First-principles data

1. B3 AlSb(110) on a cubic SrSe(100) substrate, fit 2: r2SCAN+rVV10 with HSE06 band edges valence band step from the substrate to the film 1.15 eV, conduction band step from the substrate to the film -0.239 eV
2. cubic Bi2Sn2O7(110) on a cubic CdSe(110) substrate: r2SCAN+rVV10 with HSE06 band edges valence band step from the substrate to the film -1.02 eV, conduction band step from the substrate to the film 1.10 eV
3. orthorhombic Sr3Sn2O7(100) on a defect chalcopyrite ZnIn2Se4(001) substrate, fit 3: r2SCAN+rVV10 with HSE06 band edges valence band step from the substrate to the film -1.06 eV, conduction band step from the substrate to the film 1.25 eV
4. cubic BaZrO3(100) on a hexagonal BeO(10-10) substrate: r2SCAN+rVV10 with HSE06 band edges valence band step from the substrate to the film 1.26 eV, conduction band step from the substrate to the film -3.66 eV
5. monoclinic ScTaO4(010) on an orthorhombic MgSiN2(010) substrate: r2SCAN+rVV10 with HSE06 band edges valence band step from the substrate to the film -1.05 eV, conduction band step from the substrate to the film -0.850 eV
6. orthorhombic InS(100) on a cubic GaP(110) substrate: r2SCAN+rVV10 with HSE06 band edges valence band step from the substrate to the film -1.37 eV, conduction band step from the substrate to the film -1.69 eV
7. Pnma CaSnO3(001) on F-43m ZnSe(110): r2SCAN+rVV10 with HSE06 band edges valence band step from the substrate to the film -2.22 eV, conduction band step from the substrate to the film -0.354 eV
8. anti-K2NiF4-type Ca4P2O(001) on a tetragonal Rb2CaH4(001) substrate: r2SCAN+rVV10 with HSE06 band edges valence band step from the substrate to the film 2.15 eV, conduction band step from the substrate to the film -0.238 eV
9. P213 FeSi(100) on P42/mnm SnO2(100): r2SCAN+rVV10 with HSE06 band edges valence band step from the substrate to the film 2.48 eV, conduction band step from the substrate to the film 1.08 eV
10. orthorhombic BaCl2(001) on a cubic GaAs(111)A substrate, fit 2: r2SCAN+rVV10 with HSE06 band edges valence band step from the substrate to the film -3.40 eV, conduction band step from the substrate to the film 1.54 eV
11. hexagonal MoS2(0001) on a hexagonal MoSe2(0001) substrate, fit 2: r2SCAN+rVV10 with HSE06 band edges valence band step from the substrate to the film -0.433 eV, conduction band step from the substrate to the film -0.388 eV
12. Fm-3m NaH(100) on P3221 SiO2(10-11), fit 2: r2SCAN+rVV10 with HSE06 band edges valence band step from the substrate to the film 2.96 eV, conduction band step from the substrate to the film -0.00703 eV
13. rhombohedral BaTiO3(11-20) on a cubic CdS(110) substrate: r2SCAN+rVV10 with HSE06 band edges valence band step from the substrate to the film -1.11 eV, conduction band step from the substrate to the film 0.443 eV
14. orthorhombic Ag2GeS3(010) on a hexagonal WSe2(0001) substrate: r2SCAN+rVV10 with HSE06 band edges valence band step from the substrate to the film -0.939 eV, conduction band step from the substrate to the film -0.734 eV
15. cubic GaAs(110) on a cubic CuBr(110) substrate: r2SCAN+rVV10 with HSE06 band edges valence band step from the substrate to the film 0.617 eV, conduction band step from the substrate to the film -0.264 eV; vs experiment: the interface of GaAs with CuBr: valence band offset = 0.85 eV (GaAs's edge is the higher, photoemission), conduction band offset = 0.74 eV (in size, photoemission)
16. orthorhombic InPO4(011) on an anosovite-type Ta3N5(110) substrate: r2SCAN+rVV10 with HSE06 band edges valence band step from the substrate to the film -1.80 eV, conduction band step from the substrate to the film 0.488 eV